Compound	Symmetry	Case	Functional	Remark	Result
polar orthorhombic (Pca21) HfO2 with Ti on 6.25% of the cation sites	-	(111) film at -3% biaxial strain, one quasi-random Hf30Ti2O64 cell, single domain, axis 1 the long one and 3 along the polarization as counted from fluorite	r2SCAN	not checked against measurements	elastic constant C44 97 GPa; elastic constant C55 104 GPa; elastic constant C66 148 GPa
the gas-phase dissociation IrCl(NH2)⁺ → Ir(NH2) + Cl⁺	-	-	ωB97M-V//ωB97X-D3(BJ)	not checked against measurements	dissociation energy at 0 K 8.04 eV
methylated a-SiO<sub>2</sub> slab modeling SiOCH, bearing 2.8 Si-CH<sub>3</sub> groups and 1.4 OH groups per nm²	-	reaction Ru(tmm)(CO)3 → Ru(tmm)(CO)2* + CO (Ru(tmm)(CO)3 = tricarbonyl(trimethylenemethane)ruthenium) at a full inhibitor layer of (dimethylamino)dimethyl(3,3,3-trifluoropropyl)silane (bound by SiMe2(C2H4CF3)(NMe2) + H* → SiC5H10F3* + C2H7N; 0.7 per nm²), A = 1.45 nm² per cell	optB88-vdW//r2SCAN+rVV10	not checked against measurements; one patch of a glass that a learned potential made; the slab may have a lower form	transition-state energy (relative to the separated reactants) 1.07 eV; activation barrier (from the adsorbed state) 1.85 eV; shift of the transition-state energy by the inhibitor (inhibited less uninhibited surface, each at its best site) 0.12 eV; reaction energy (from the separated reactants to the adsorbed products) 1.06 eV; reaction energy (from the separated reactants to the separated products) 1.28 eV
aqueous complex formation ([Co(H<sub>2</sub>O)<sub>6</sub>]^2+ + C<sub>3</sub>H<sub>5</sub>NO<sub>2</sub>S^2- = [Co(C<sub>3</sub>H<sub>5</sub>NO<sub>2</sub>S)(H<sub>2</sub>O)<sub>3</sub>] + 3 H<sub>2</sub>O)	-	ligand, in any protonation state: L-cysteinate	r2SCAN-D4/SMD//B3LYP-D4 with 12 explicit outer waters	the same calculation in ωB97M-V/SMD missed its lab check; the method's mean absolute error on like measurements is 1.9 log units	log10 of the binding constant at 25 °C 13.4
the reaction OC(O)CC(O)CF2O* → CF2C(O)CC(O)O* + O* on Cu(111)	-	-	RPBE//rev-vdW-DF2	not checked against measurements	reaction energy (each species adsorbed separately) 0.99 eV
benzaldehyde adsorbed on Ru(0001), with a quarter layer of O in hcp hollows (2×2)	-	molecularly adsorbed at 0.99 per nm²	r2SCAN+rVV10	a bond of the surface opens	net Bader charge on the adsorbate -0.28 e; work function change on adsorption -0.81 eV
zinc-blende indium arsenide	F-43m, cubic	Br on the As site	HSE06	-	distance from the Br atom to its nearest neighbour, In (charge +2) 2.91 Å; displacement of the Br atom from the lattice site (charge +2) 0.05 Å
WSi<sub>2</sub>	I4/mmm	C11b structure, (110)[1-11] shear, all other stress components relaxed	r2SCAN	-	shortest W-Si distance (among the unstrained crystal's neighbours, at the highest stress) 2.53 Å; longest W-Si distance (among the unstrained crystal's neighbours, at the highest stress) 2.95 Å; shortest Si-Si distance (among the unstrained crystal's neighbours, at the highest stress) 2.54 Å; longest Si-Si distance (among the unstrained crystal's neighbours, at the highest stress) 2.96 Å